First-principles data

| crystal | symmetry | case | theory | result | measured |
|---|---|---|---|---|---|
| VC | P-6m2 | +1% biaxial strain in the (0001) plane | MACE-MPA-0 (machine-learned potential) | lowest optical phonon at the zone centre (negative if imaginary) 455.8 cm⁻¹ | - |
| KBa₂Ta₃O₉ | No. 164 | - | MACE-MPA-0 (machine-learned potential) | lowest optical phonon at the zone centre (negative if imaginary) 93.40 cm⁻¹ | - |
| Pb₃HfTi₂Se₉ | No. 65 | - | SevenNet-l3i5 (machine-learned potential) | lowest optical phonon at the zone centre (negative if imaginary) -85.89 cm⁻¹ | - |
| CsI | Fm-3m | +3% biaxial strain in the (001) plane, other dimensions held | LAK | lowest optical phonon at the zone centre (negative if imaginary) 55.67 cm⁻¹ | - |
| InGaN2 | Pmc21 | -0.75% uniaxial strain along [010] | PBEsol | lowest optical phonon at the zone centre (negative if imaginary) 88.62 cm⁻¹ | - |
| HfZrSi4 | F222 | - | PET-OMAD-S (machine-learned potential) | lowest optical phonon at the zone centre (negative if imaginary) 127.9 cm⁻¹ | - |
| 2H-SnS₂ | - | +1% biaxial strain parallel to (0001) | PET-OMAD-S+D3(BJ) (machine-learned potential) | lowest optical phonon at the zone centre (negative if imaginary) 207.8 cm⁻¹ | - |
| α-CTa₂ | No. 164 | - | PBE | lowest optical phonon at the zone centre (negative if imaginary) 124.5 cm⁻¹ | - |
| AgAu₂Ga | No. 216 | - | PET-MAD-S 1.6 (machine-learned potential) | lowest optical phonon at the zone centre (negative if imaginary) 77.91 cm⁻¹ | - |
| ZnInAlO₄ | No. 74 | - | MACE-MPA-0+D3(BJ) (machine-learned potential) | lowest optical phonon at the zone centre (negative if imaginary) 97.54 cm⁻¹ | - |
| Ag₂CuSn | No. 156 | - | PET-MAD-S 1.6 (machine-learned potential) | lowest optical phonon at the zone centre (negative if imaginary) 48.70 cm⁻¹ | - |
| MnVO₄ | No. 65 | - | MACE-MPA-0 (machine-learned potential) | lowest optical phonon at the zone centre (negative if imaginary) -233.1 cm⁻¹ | - |
| ordered Hf₀.₅Zr₀.₅O₂ | No. 115 | - | CHGNet 0.3.0 (machine-learned potential) | lowest optical phonon at the zone centre (negative if imaginary) -47.69 cm⁻¹ | - |
| vacancy-ordered double perovskite Cs₂SnCl₆ | - | - | PBE | lowest optical phonon at the zone centre (negative if imaginary) 37.84 cm⁻¹; mean electronic relative permittivity 2.699; long-wavelength refractive index (mean over directions) 1.643; birefringence (extraordinary less ordinary index) 0.000 | refractive index = 1.672 (cubic, at 589 nm) |
| BaSrZr₂O₆ | No. 38 | initial space group Amm2 | MACE-MPA-0 (machine-learned potential) | lowest optical phonon at the zone centre (negative if imaginary) -38.89 cm⁻¹ | - |
| Zr₂GeSiS₂ | No. 115 | -0.8% biaxial strain parallel to (001) | PBEsol | lowest optical phonon at the zone centre (negative if imaginary) 131.6 cm⁻¹ | - |
| Ti₂TaC₂N | No. 107 | - | PET-OMat-S (machine-learned potential) | lowest optical phonon at the zone centre (negative if imaginary) 168.6 cm⁻¹ | - |
| TiSnS₄ | No. 164 | - | PET-MAD-S 1.6+D3(BJ) (machine-learned potential) | lowest optical phonon at the zone centre (negative if imaginary) 32.56 cm⁻¹ | - |
| CuPt-ordered Ga₀.₅Al₀.₅As | - | - | PET-OMAD-S (machine-learned potential) | lowest optical phonon at the zone centre (negative if imaginary) 60.57 cm⁻¹ | - |
| ScGaY₂N₄ | No. 111 | - | PET-OMat-S (machine-learned potential) | lowest optical phonon at the zone centre (negative if imaginary) 132.0 cm⁻¹ | - |
| ordered AlAs₀.₅Sb₀.₅ | No. 160 | - | PBE | lowest optical phonon at the zone centre (negative if imaginary) 59.99 cm⁻¹ | - |
| SnZrO3 | R3m | +1% biaxial strain in the (0001) plane | r2SCAN | lowest optical phonon at the zone centre (negative if imaginary) 147.4 cm⁻¹; mean electronic relative permittivity 5.353; long-wavelength refractive index (mean over directions) 2.314; birefringence (extraordinary less ordinary index) -0.109 | - |
| GaSb-I | - | +0.8% biaxial strain parallel to (110) | MACE-MPA-0+D3(BJ) (machine-learned potential) | lowest optical phonon at the zone centre (negative if imaginary) 205.8 cm⁻¹ | - |
| In₄TeSeS₂ | - | sheet | r²SCAN+D4 | lowest optical phonon at the zone centre (negative if imaginary) 38.78 cm⁻¹ | - |